r2SCAN meta-GGA gives CrNi2Rh (P4/mmm, tetragonal) a dNN(Cr–Rh) of 2.55 Å and a Ni–Ni nearest-neighbor distance of 2.55 Å.

r2SCAN+rVV10 predicts that Ba2GdAlTe5 (P-1, triclinic) has a dNN(Al–Te) of 2.57 Å, a dNN(Gd–Te) of 3.05 Å and a dNN(Ba–Te) of 3.45 Å.

r2SCAN+rVV10 gives C7H5BiMoO2 (C2/c, monoclinic) a dNN(H–C) of 1.08 Å, a dNN(C–O) of 1.16 Å, a dNN(Mo–C) of 1.96 Å and a Bi–Bi nearest-neighbor distance of 2.86 Å.

r2SCAN meta-GGA predicts that CaBe2Ge2-type GdIr2Si2 has a dNN(Ir–Si) of 2.38 Å and a dNN(Gd–Ir) of 3.14 Å.